Calculated properties

| Compound | Symmetry | Method | Result |
|---|---|---|---|
| Cs3Pb2I2Cl5 | I4/mmm | r2SCAN+rVV10 | electrons per atom (filled shells, Cs 5p) 6.0; band centre from the valence band top (filled shells, Cs 5p) -7.82 eV; electrons per atom (filled shells, Pb 6s) 1.9; band centre from the valence band top (filled shells, Pb 6s) -6.71 eV; electrons per atom (filled shells, Pb 6p) 1.4; electrons per atom (filled shells, I 5p) 5.6 |
| Zr2PdZn6 | P-3m1 | DFT (r2SCAN) | states at the Fermi level per eV per atom of its element (Zr 4d) 1.29; states at the Fermi level per eV per atom of its element (Pd 4d) 0.34; states at the Fermi level per eV per atom of its element (Zn 3d) 0.013 |